Calculated properties

When a (101)-oriented surface of Ga4La9 (I4/m, No. 87) (9.3 Å thick film) is calculated with HSE06 (remark: doubtful: it includes the strain energy of another functional's geometry), the surface energy is 0.85 J/m^2. When the Ge(Al) defect (5-fold site) in Al3LaSi (I4mm, No. 107) (site fraction 1/15) is calculated with PBEsol, the density of electronic states g(E) within roughly 0.4 eV on either side of the Fermi level is 0.467 states/eV per atom. When the In(Cd) defect in Bi2Cd (I4122, No. 98) (site fraction 1/8) is calculated with r2SCAN+SOC, the density of electronic states g(E) within roughly 0.4 eV on either side of the Fermi level is 0.213 states/eV per atom. When the Te(Se) defect (site 4 of 5) in VMo3S3Se5 (P3m1, No. 156) (site fraction 1/15) is calculated with rVV10, the substitutional energy is 0.79 eV. When a (110)-oriented surface of SnV2 (I4/mmm, No. 139) (4.6 Å thick film) is calculated with r2SCAN, the mean NN distance is 2.445 angstrom, the separation of the film's two opposite outermost atomic planes is 3.100 angstrom and the shortest interatomic distance is 2.237 angstrom. When Ca3AuIn3Si2 (P-62m) is calculated with PET-MAD-S 1.6 (machine-learned potential), the c44 is 42.91 GPa, the maximum zone-centre vibrational frequency of the computational cell is 256.9 cm^-1, the Poisson's ratio (Voigt–Reuss–Hill average) is 0.224, the longitudinal sound velocity vl (polycrystalline) is 4.358 km/s, the speed of sound (shear waves, polycrystal) is 2.600 km/s and the elastic-constant Debye temperature TD is 301.0 K. When a (11-20)-oriented surface of PtLaAs (P-6m2, No. 187) (10.8 Å thick film) is calculated with r2SCAN, the density of electronic states g(E) within roughly 0.2 eV on either side of the Fermi level is 0.311 states/eV per atom. When the Al(Ta) defect in rock-salt TaC (Al doping level: 12.5%) is calculated with TM, the density of electronic states g(E) within roughly 0.4 eV on either side of the Fermi level is 0.300 states/eV per atom.